Ga2O3 (Pnnm) by HSE -> calculated min. direct gap 3.422 eV [experiment: Ga2O3 (β, C2/m): smallest direct gap = 4.9 eV (ARPES)]
Ba4P2O (Cmce), -1% biaxial strain in the (001) plane by HSE -> volume per atom 31.4 Å^3/atom
GaCsSbH (P3m1, trigonal) by r2SCAN+D4 -> directionally averaged hole effective mass (harmonic mean) 0.131 m_0
MgBa$_{2}$S$_{2}$Br$_{2}$ (I4/mmm, tetragonal) by r²SCAN -> volume per atom 29.4 Å^3/atom
lanthanum gallium oxide (P6$_{3}$/mmc, hexagonal) by GAM (remark: doubtful: it includes the strain energy of another functional's geometry) -> ΔE$_{f}$ -2.36 eV per atom
CaK$_{2}$H$_{3}$F (Immm, orthorhombic), +0.5% biaxial strain in the (001) plane by r²SCAN -> lowest optical phonon frequency at Γ (imaginary shown as negative) 69.53 1/cm
TaGaSeCl4 (C2), -2% uniaxial strain along [100] by HSE -> calculated min. direct gap 2.650 eV
LuNaP$_{2}$O$_{6}$ (R3, rhombohedral) by SevenNet-l3i5 (machine-learned potential) (remark: doubtful: it relaxed to a cell whose proportions differ from the given one's by over 8%) -> lowest optical phonon frequency at Γ (imaginary shown as negative) 90.56 1/cm
Sn$_{2}$CdI$_{4}$Br$_{2}$ (C2/m, monoclinic) by DFT-LDA (remark: doubtful: it includes the strain energy of another functional's geometry) -> ΔE$_{f}$ -0.89 eV per atom
Sc$_{2}$CS (R3m, rhombohedral), +2% biaxial strain in the (0001) plane by GGA-PBEsol -> lowest optical phonon frequency at Γ (imaginary shown as negative) 204.8 1/cm
ZnSnSe$_{2}$ (R3m, rhombohedral), at 1 GPa by r2SCAN+rVV10 (remark: without LO-TO splitting) -> top zone-centre optical mode 251 1/cm
ZnPbSn2P3Sb (P1), +0.5% biaxial strain in the (100) plane by HSE -> calculated min. direct gap 1.127 eV
NbV$_{4}$B$_{4}$ (I4/m, tetragonal) by GGA-PBEsol -> elastic stiffness coefficient c$_{33}$ 519.0 GPa, elastic stiffness coefficient c$_{44}$ 67.23 GPa, Voigt-Reuss-Hill Poisson ratio ν$_{VRH}$ 0.276, longitudinal sound speed in the polycrystalline material 7.949 km s⁻¹, v$_{t}$ (polycrystal) 4.419 km s⁻¹, Debye characteristic temperature from elastic data 660.6 K
In$_{5}$AuSc (P4/mmm, tetragonal) by GGA-PBEsol -> electron-phonon resistivity at 300 K 27.8 μΩ cm
CaLaLiS3 (C2/m) by r²SCAN -> lowest optical phonon frequency at Γ (imaginary shown as negative) 64.79 1/cm, relative permittivity ε$_{r}$ (electronic contribution, averaged over directions) 5.162, n$_{∞}$ (orientational average) 2.272
CsVOBr4 (C2) by r2SCAN+D3(BJ)-ATM (remark: doubtful) -> directionally averaged hole effective mass (harmonic mean) 2.991 m_0